Computed values

[HSE06 hybrid DFT] monoclinic In2Ge2O7, Si_Ge defect, 25% Si: calculated widest gap near the Fermi level = 4.065 eV, calculated gap between filled and empty levels = 4.065 eV [experiment: undoped In2Ge2O7 (C2/m): band gap 4.43 eV]
[HSE06+D3] BiSe2 (#12): lattice constant a = 16.67 Å, lattice constant b = 4.159 Å, lattice constant c = 12.18 Å, density = 7.281 g/cm³, mean distance to the nearest neighbour = 2.585 Å, β of the conventional cell = 127.6 °
[r2SCAN meta-GGA] Co2PtCu5 (#65), neutral V_Cu defect (next to 4 Co, 6 Cu and 2 Pt), 32-atom cell: mean outward shift of the defect site's first shell of neighbours = -0.028 Å, largest shift of a host atom = 0.059 Å
[SevenNet-l3i5+D3(BJ) (machine-learned potential)] double perovskite MgLa2GeO6, Al_Ge defect, 1 in 4: substitution energy = -2.02 eV